DFT results

diamond cubic elemental silicon (Fd3̄m), v_Si-Bi_Si complex, charge +1, spin 1, about Cs symmetry, nucleus: Si with 4 Si at 2.35 to 2.36 Å, 3.82 Å from the atom with the most spin, mean of 4 alike by r2SCAN on HSE06 geometries (remark: the ground state is unsure; the isotropic part lacks core polarization) → isotropic HFCC of ²⁹Si -11.6 MHz, ²⁹Si anisotropic HFCC A_aniso (A∥ = A_iso + 2A_aniso) -2.01 MHz
4H-carborundum (P6₃mc), P_C-Mg_Si complex, 4H polytype, charge +1, spin 1, on the quasi-cubic site of C and the quasi-cubic site of Si, about Cs symmetry, nucleus: Si with 4 C at 1.85 to 1.88 Å, 1.85 Å from the atom with the most spin, mean of 2 alike, the lower in isotropic coupling's size of 2 such by PBEsol on HSE06 geometries (remark: the isotropic part lacks core polarization) → isotropic HFCC of ²⁹Si 9.17 MHz, ²⁹Si anisotropic HFCC A_aniso (A∥ = A_iso + 2A_aniso) -0.16 MHz
h-BN (P63/mmc), O on N's site next to Si on B's site, at the measured lattice, charge -1, spin 1/2, about C1 symmetry, nucleus: Si with 2 N at 1.76 to 1.78 Å, part of the defect and with the most spin by r2SCAN on HSE06 geometries (remark: this charge is never the stable one; the isotropic part lacks core polarization) → isotropic HFCC of ²⁹Si -262 MHz, ²⁹Si anisotropic HFCC A_aniso (A∥ = A_iso + 2A_aniso) -68.4 MHz
zinc-blende Si₀.₅Ge₀.₅, Co_Si, an ordered alloy, charge 0, spin 1/2, about C3v symmetry, nucleus: Si with 4 Ge at 2.39 to 2.40 Å, 3.92 Å from the atom with the most spin, mean of 3 alike by HSE06 (remark: may be spin-contaminated; the isotropic part lacks core polarization) → isotropic HFCC of ²⁹Si -8.36 MHz, ²⁹Si anisotropic HFCC A_aniso (A∥ = A_iso + 2A_aniso) 0.63 MHz